r2SCAN+rVV10 run on YTe2S [#63] finished: Drude plasma energy ħΩ_p = 6.77 eV, Fermi-surface rms average of vF = 17.5 ×10⁵ m/s, product of electrical resistivity ρ and carrier mean free path λ = 18.8 ×10⁻¹⁶ Ω m², ħω_p,min = 0.31 eV, ωp,max = 8.48 eV, resistivity scaling figure of merit ρλ for the best axis = 12.1 ×10⁻¹⁶ Ω m²
r2SCAN meta-GGA run on Zr8C2N3 [C2/m] finished: absorptive part ε2 of the interband dielectric function averaged from 800 to 2500 nm = 29
r2SCAN meta-GGA run on Fr2Cu3SnF12 [#166] finished: hole effective density of states (Nv) at 300 K = 2e+20 cm⁻³, ΔE to next VB (same spin) = 0.13 eV, energy distance to the opposite-spin VBM = 0.08 eV
r2SCAN+rVV10 run on C16H15N3O5 [#2] finished: atomic volume = 9 Å³ per atom
r2SCAN meta-GGA run on ScMnC2 [#194] (remark: metallic, and in good metals electrons carry most of the heat) finished: Pugh ratio (K/G) = 1.36, longitudinal sound velocity = 8.45 km s⁻¹, transverse sound velocity = 5.15 km s⁻¹, average sound velocity = 5.69 km s⁻¹, ΘD = 770 K, κph,min = 2.2 W/m-K
r2SCAN meta-GGA run on Sc2PtGa3 [Fmmm] finished: Ga 4p PDOS per atom integrated over occupied states = 2.4, mean energy of the filled gallium 4p states measured from the Fermi level = -3.41 eV
r2SCAN meta-GGA run on Sr2PuRuO6 [P21/c] finished: heat of formation = -2.7 eV atom⁻¹
r2SCAN+U run on Ni2MnV3(PO4)6 [#1] finished: Vzz at the Mn nucleus = -8.63 ×10²¹ V/m², ηQ(Mn) = 0.47, magnitude of the Mn quadrupole coupling constant = 68.9 MHz, frequency of the uppermost Mn NQR line = 19.9 MHz
r2SCAN + SOC run on PaON [#216] finished: spin splitting of the valence band = 290 meV, spin splitting ΔCB = 0.00 meV
r2SCAN meta-GGA run on TiBi2 [Fddd] finished: Vzz at the Ti nucleus = -3.43 ×10²¹ V/m², ηQ(Ti) = 0.23, magnitude of the Ti quadrupole coupling constant = 20.5 MHz, frequency of the uppermost Ti NQR line = 4.37 MHz
r2SCAN meta-GGA run on Ca3NiP4 [Immm] finished: single-crystal elastic constant C11 = 118 GPa, single-crystal elastic constant C12 = 29.2 GPa, single-crystal elastic constant C13 = 36.4 GPa, single-crystal elastic constant C22 = 162 GPa, single-crystal elastic constant C23 = 48.6 GPa, single-crystal elastic constant C33 = 128 GPa
r2SCAN meta-GGA run on zirconium trialuminide [#59] finished: ε1 at 633 nm = 9.2, ε2 at 633 nm = 24